Q: What does TASK give for an O vacancy with added NH near the a-HfO2/a-In2O3 interface (in the amorphous In2O3, 1.3 Å away from interface 1) (remark: one site in one model; shallow levels aren't counted; the passivant doesn't stay bonded at the defect; includes a wider rearrangement of the stack)?
A: The stable charge state at the a-In2O3 VBM is 4 e and the defect charge state with the Fermi level at the conduction band edge of amorphous In2O3 is 0.00 e.